Computed values

| crystal | symmetry | functional | result |
|---|---|---|---|
| tetragonal CsNa2Au3 | P4/mmm, No. 123 | HSE06 | computed band gap 0.00 eV |
| monoclinic La4PAsBiSb | P2/m, No. 10 | HSE06 | formation energy -1.58 eV/atom |